Simulation summary

monoclinic WMo$_{3}$N$_{4}$ in P2/m (+1.2% biaxial strain in the (010) plane) was studied in r2SCAN, where its mean atomic volume equals 10.1 Å³/atom.